Calculated properties

Calculations on the (010) surface of Mg2GeSiO6 in P21/c (7.6 Å film) with MS0 (remark: doubtful: it includes the strain energy of another functional's geometry) yield an E_surf of 1.44 J/m².